DFT results

At the RPBE//rev-vdW-DF2 level, the reaction Ru(acac)3* → Ru(acac)2* + acac* on Ru(10-15) precovered with 4.1 CH3 per nm² (1.69 nm² cell, acac: acetylacetonate) (remark: the reactant is unbound in this method, so this means little) shows an Ea from the adsorbed reactant of 0.79 eV.
According to r²SCAN+rVV10//rev-vdW-DF2, the reaction Ir(MeCp)(chd)* → Ir(cyclo[C(CH2)CHCHCHCH])(chd)* + H* on Ir(211) precovered with 7.7 O per nm² (1.82 nm² cell, chd: 1,3-cyclohexadiene) (remark: the same calculation in rev-vdW-DF2 missed its lab check on clean surfaces' barriers; an adsorbate's ring lies on the surface, and has nearly left its metal; an adsorbed state may be short-lived) has an Ea from the adsorbed reactant of 0.87 eV.
According to optB88-vdW//rev-vdW-DF2, the elementary step CCHCHCHC* → CHCHC* + CHC* on Rh(211) at an O precoverage of 5.6 nm⁻² (1.07 nm² cell) (remark: the same calculation in rev-vdW-DF2 missed its lab check on clean surfaces' barriers; the layer rearranges into a higher form than its reference, and a lower one may exist; the search may have missed a lower arrangement of the layer) has an Ea from the adsorbed reactant of 1.65 eV, a reverse activation barrier from the separately adsorbed products of 0.89 eV and a transition-state energy relative to that on the clean surface, both referenced to the gas phase of 1.02 eV.
According to r²SCAN+rVV10//rev-vdW-DF2, HCOOH* → CHOH* + O* on Mo(321) precovered with 10.8 F/nm² (1.11 nm² cell) (remark: the same calculation in rev-vdW-DF2 missed its lab check on clean surfaces' barriers) has an Ea from the adsorbed reactant of 0.32 eV, a reverse activation barrier from the separately adsorbed products of 0.95 eV and a transition-state energy relative to that on the clean surface, both referenced to the gas phase of 1.10 eV.
At the rev-vdW-DF2 level, the reaction HF* → F* + H* on Al/Cu-terminated θ-CuAl2(101) (remark: this method missed its lab check) shows an Ea from the adsorbed reactant of 0.03 eV and an ETS relative to the gas-phase reactant of -0.23 eV.
At the optB88-vdW//rev-vdW-DF2 level, the reaction CH3CH(CH2)NCCH3* → CH3C(CH2)NCCH3* + H* on Co/Si-terminated CoSi2(110) (remark: the same calculation in rev-vdW-DF2 missed its lab check) shows an Ea from the adsorbed reactant of 0.98 eV.